{"compound": "Cd5HgS3Te3", "space_group": "No. 156", "method": "Stillinger-Weber (force field)", "lowest zone-centre optic mode frequency (negative when imaginary) [cm^-1]": 28.36}
{"compound": "AgCuAl", "space_group": "No. 156", "system": "P = 6 GPa", "method": "PBEsol", "lowest zone-centre optic mode frequency (negative when imaginary) [cm^-1]": 89.93}
{"compound": "dilithium oxide (Li2O)", "space_group": "No. 224", "method": "PBEsol", "lowest zone-centre optic mode frequency (negative when imaginary) [cm^-1]": -86.95}
{"compound": "hcp elemental rhodium", "method": "GFN1-xTB (tight binding)", "lowest zone-centre optic mode frequency (negative when imaginary) [cm^-1]": 91.60}
{"compound": "RuSbAs", "space_group": "No. 31", "method": "PET-OMat-S (machine-learned potential)", "lowest zone-centre optic mode frequency (negative when imaginary) [cm^-1]": 94.99}
{"compound": "NiPdSi", "space_group": "No. 216", "method": "PW91", "lowest zone-centre optic mode frequency (negative when imaginary) [cm^-1]": 202.1}
{"compound": "Cd2HgTe3", "space_group": "I-4m2", "system": "-2.4% biaxial strain in the (001) plane", "method": "PBEsol", "lowest zone-centre optic mode frequency (negative when imaginary) [cm^-1]": 23.31}
{"compound": "Sr2TiNbO6", "space_group": "P4/mmm", "method": "LDA", "lowest zone-centre optic mode frequency (negative when imaginary) [cm^-1]": -69.46}
{"compound": "PbTi2GeO6", "space_group": "P4mm", "method": "PBEsol", "lowest zone-centre optic mode frequency (negative when imaginary) [cm^-1]": 14.14, "average high-frequency dielectric constant": 6.342, "direction-averaged n(0)": 2.518, "extraordinary minus ordinary refractive index": -0.061}
{"compound": "FeB-type TiSi", "space_group": "Pnma", "system": "+1% uniaxial strain along [010]", "method": "PBEsol", "lowest zone-centre optic mode frequency (negative when imaginary) [cm^-1]": 171.7}
{"compound": "Al2AsSb", "space_group": "P-4m2", "method": "PET-MAD-S 1.6 (machine-learned potential)", "lowest zone-centre optic mode frequency (negative when imaginary) [cm^-1]": 83.62}
{"compound": "SrCd2As2", "space_group": "P-3m1", "system": "+1.2% biaxial strain in the (0001) plane", "method": "PET-MAD-S 1.6 (machine-learned potential)", "lowest zone-centre optic mode frequency (negative when imaginary) [cm^-1]": 60.65}
{"compound": "BaSrCr2O6", "space_group": "Fm-3m", "method": "PET-OMat-S (machine-learned potential)", "remark": "not the ground state", "lowest zone-centre optic mode frequency (negative when imaginary) [cm^-1]": -387.0}
{"compound": "ordered Sn0.2Si0.8C", "space_group": "No. 119", "system": "P = 5 GPa", "method": "PBEsol", "lowest zone-centre optic mode frequency (negative when imaginary) [cm^-1]": 138.7}
{"compound": "CdI2-type platinum(IV) selenide", "system": "uniaxial strain ε = +1% along [0001]", "method": "rev-vdW-DF2", "lowest zone-centre optic mode frequency (negative when imaginary) [cm^-1]": 163.4}
{"compound": "SiO2", "space_group": "P6222", "system": "+0.5% biaxial strain in the (0001) plane", "method": "PET-OMat-S (machine-learned potential)", "lowest zone-centre optic mode frequency (negative when imaginary) [cm^-1]": 38.30}